Computed values

Formula & Space group & Case & Functional & Remark & log₁₀ c$_{eq}$ (dissolved C atoms per host atom, T = 100 °C) & log₁₀ c$_{eq}$ (dissolved C atoms per host atom, T = 400 °C) & log₁₀ c$_{eq}$ (dissolved C atoms per host atom, T = 800 °C) \\
\hline
NbSi$_{2}$ & P6$_{2}$22, #180 & interstitial carbon, CH$_{4}$/H$_{2}$ atmosphere at 1 bar per gas, in the absence of compound formation & PBEsol on rescaled r2SCAN geometries & not checked against measurements & -44.5 & -22.5 & -12.0 \\
NiSi$_{2}$ & Fm$\bar{3}$m, #225 & interstitial carbon, CH$_{4}$/H$_{2}$ atmosphere at 1 bar per gas, in the absence of compound formation & r2SCAN+rVV10 on rescaled r2SCAN geometries & not checked against measurements & -52.5 & -26.4 & -14.1 \\
Ru$_{2}$Al$_{3}$ & I4/mmm, #139 & interstitial carbon, CH$_{4}$/H$_{2}$ atmosphere at 1 bar per gas, in the absence of compound formation & RPBE on rescaled r2SCAN geometries & not checked against measurements & -31.9 & -15.6 & -7.8 \\